DFT results

## Sc6Mg3O (No. 166), (10-11) face, terminated by half a plane of O over ScMg2
DFT-r2SCAN results
outer atoms move out from slab middle (O): -0.60 Å

## PbBiVO5 (C2/m), (110) surface, ending in Bi over O
DFT-r2SCAN results
outer atoms move out from slab middle (Bi): -0.53 Å

## germanium disulfide (No. 122), (101) face, terminated by half a plane of S over S and Ge
DFT-r2SCAN results
outer atoms move out from slab middle (S): -0.11 Å

## Ta2CrB2 (No. 127), (100) face, terminated by half a plane of Cr over B
DFT-r2SCAN results
outer atoms move out from slab middle (Cr): -0.19 Å

## CeRu2P2 (No. 139), (001) face, terminated by half a plane of Ce over P
DFT-r2SCAN results
outer atoms move out from slab middle (Ce): -0.21 Å

## SrBi2O4 (No. 12), (201) face, terminated by Bi over O
r2SCAN+rVV10 results
outer atoms move out from slab middle (Bi): 0.02 Å

## β-divanadium nitride, (0001) face, terminated by half a plane of N over 3 V
DFT-r2SCAN results
outer atoms move out from slab middle (N): -0.28 Å

## LaCoAsN (No. 129), (101) face, terminated by La over Co
DFT-r2SCAN results
outer atoms move out from slab middle (La): -0.32 Å

## antifluorite potassium hexachloroplatinate, (111) face, terminated by KCl3 over Pt
r2SCAN+rVV10 results
outer atoms move out from slab middle (Cl): 0.00 Å
outer atoms move out from slab middle (K): -0.26 Å

## barium tetratitanate (No. 59), (012) face, terminated by O over Ba (out of BaTi2O), TiO3, Ti, O, O, O, O, Ti2O (out of BaTi2O) and O
DFT-r2SCAN results
outer atoms move out from slab middle (O): -0.03 Å

## ordered Mg0.5Zn0.5O (No. 26), (010) face, terminated by ZnO over MgO
DFT-r2SCAN results
outer atoms move out from slab middle (O): -0.06 Å
outer atoms move out from slab middle (Zn): -0.31 Å

## alpha-cristobalite germanium dioxide (No. 92), (001) face, terminated by O over Ge
DFT-r2SCAN results
outer atoms move out from slab middle (O): -0.56 Å

## Ni7PdSi8 (No. 2), (-111) face, terminated by Ni2Si2 over Ni2Si2 and 2 Si
DFT-r2SCAN results
outer atoms move out from slab middle (Ni): -0.29 Å

## SbAs3Te6 (No. 11), (10-2) face, terminated by Te over SbTe
r2SCAN+rVV10 results
outer atoms move out from slab middle (Te): 0.03 Å

## FeCo3Ga2 (No. 123), (110) face, terminated by FeCo3Ga2 over FeCo3Ga2
DFT-r2SCAN results
outer atoms move out from slab middle (Fe): -0.07 Å
outer atoms move out from slab middle (Co): -0.04 Å
outer atoms move out from slab middle (Ga): 0.16 Å

## Sc3Au2Ga4 (No. 12), (010) face, terminated by Sc3Au2Ga4 over Sc3Au2Ga4
DFT-r2SCAN results
outer atoms move out from slab middle (Ga): 0.19 Å
outer atoms move out from slab middle (Au): -0.07 Å

## VAl10 (No. 227), (100) face, terminated by half a plane of Al over 2 Al
DFT-r2SCAN results
outer atoms move out from slab middle (Al): 0.00 Å

## pyrochlore lutetium titanate, (100) face, terminated by half a plane of Lu2Ti2 over O
DFT-r2SCAN results
outer atoms move out from slab middle (Lu): -0.51 Å
outer atoms move out from slab middle (Ti): -0.46 Å

## K2Ca(SO4)2·H2O (No. 11), (011) face, terminated by H (out of H2O) over O, OH (out of H2O) and O
DFT-r2SCAN results
outer atoms move out from slab middle (H): -0.30 Å

## FeB (I41/amd), (112) surface, ending in B over Fe
DFT-r2SCAN results
outer atoms move out from slab middle (B): -0.05 Å

## cubic CaAuBi, (110) face, terminated by CaAuBi over CaAuBi
r2SCAN+rVV10 results
outer atoms move out from slab middle (Ca): -0.08 Å
outer atoms move out from slab middle (Au): -0.11 Å
outer atoms move out from slab middle (Bi): 0.18 Å

## C28H28Br2Cd2N4O10 (P-1), (011) surface, ending in H over H and H
r2SCAN+rVV10 results
outer atoms move out from slab middle (H): 0.66 Å

## beta-yttrium disilicate, (010) face, terminated by Y over 2 O
DFT-r2SCAN results
outer atoms move out from slab middle (Y): -0.24 Å

## NdAuSb (No. 194), (10-14) face, terminated by Au over Sb
DFT-r2SCAN results
outer atoms move out from slab middle (Au): -0.61 Å

## delafossite copper gallium oxide, (01-12) face, terminated by O over CuGa
DFT-r2SCAN results
outer atoms move out from slab middle (O): -0.02 Å

## Pr(SO4)Cl (No. 14), (010) face, terminated by Pr over O
DFT-r2SCAN results
outer atoms move out from slab middle (Pr): -0.50 Å

## Sc8CoCu2 (No. 12), (001) face, terminated by Sc over Sc and Cu
DFT-r2SCAN results
outer atoms move out from slab middle (Sc): -0.19 Å

## vanadium diphosphide (No. 12), (100) face, terminated by P over P and V
DFT-r2SCAN results
outer atoms move out from slab middle (P): -0.12 Å

## U2O2Cl5 (No. 65), (010) face, terminated by half a plane of Cl over 2 Cl
DFT-r2SCAN results
outer atoms move out from slab middle (Cl): 0.00 Å

## ZnPdF6 (R-3), (0001) surface, ending in half a plane of Zn over 3 F
DFT-r2SCAN results
outer atoms move out from slab middle (Zn): -1.95 Å

## CeCoAl (No. 12), (100) face, terminated by Al over Ce
DFT-r2SCAN results
outer atoms move out from slab middle (Al): -0.07 Å

## BeP2O6 (C2221), (110) surface, ending in O over O, P, O and BePO
DFT-r2SCAN results
outer atoms move out from slab middle (O): 0.00 Å